Computed values

NiCo2Ga3 (space group P4/mmm); MS1; theoretical band-gap energy: 0.00 eV
Ag5Cu3 (space group P2/m), biaxial ε_∥ = +0.8%, (001) plane; PBEsol; average volume per atom: 14.8 Å³ per atom
V2Ti4C3N3 (space group P3m1); PET-OMat-S (machine-learned potential); average volume per atom: 9.7 Å³ per atom
Y2SSe2 (space group R3m); r2SCAN+D3(BJ); directionally averaged hole effective mass (harmonic mean): 1.004 m0; Hill-averaged shear modulus G_H: 17.21 GPa; Young's modulus (Voigt–Reuss–Hill average): 43.98 GPa; C11: 95.27 GPa; C12: 27.48 GPa
Rb2Pb2PAs (space group P3m1); PET-MAD-S 1.6 (machine-learned potential) (remark: without LO-TO splitting); highest Γ-point phonon frequency: 252 1/cm
CaLiSeF (space group P4/nmm); HSE06; electron effective mass: 0.41 m0
Cu2NiSnS4 (space group Fmm2); PBEsol; D(E) averaged from about 0.4 eV below to about 0.4 eV above E_F: 0.627 states/eV per atom
MoRuSi (space group P-6m2); PBEsol (remark: without LO-TO splitting); highest Γ-point phonon frequency: 403 1/cm
Mg4Ge3Se5Te2 (space group R3m), on the lattice of Mg4Sn3Se5Te2; r2SCAN; mean nearest-neighbor separation: 2.896 Å; mean bond length between the Ge site and its 6 nearest neighbours: 2.964 Å
Ta2Ru4CoNi (space group P4/mmm), -3% uniaxial strain along [001]; PBEsol; average volume per atom: 13.4 Å³ per atom
AlSiTe3 (space group C2/m), with the lattice vectors of InSiTe3; rev-vdW-DF2; theoretical band-gap energy: 0.83 eV
Fe2Pd2Ni5 (space group C2/m); HSE06; D(E) averaged from about 0.2 eV below to about 0.2 eV above E_F: 0.324 states/eV per atom; spin polarization P close to the Fermi level: -37.48 %; maximum atom-resolved spin moment: 3.460 μB
UVC2 (space group Pnma), +0.75% uniaxial strain along [001]; r2SCAN; average volume per atom: 11.9 Å³ per atom
GdOCl (space group P4/nmm), -3% uniaxial strain along [001]; PBEsol; ⟨ε_⊥⟩: 0.969 %
Ru5RhPt2 (space group P3m1), +1.5% uniaxial strain parallel to [11-20]; mBEEF; D(E) averaged from about 0.2 eV below to about 0.2 eV above E_F: 1.003 states/eV per atom
Pt2ZnAl2 (space group P-3m1), under 8 GPa; vdW-DF3-opt2; D(E) averaged from about 0.2 eV below to about 0.2 eV above E_F: 0.301 states/eV per atom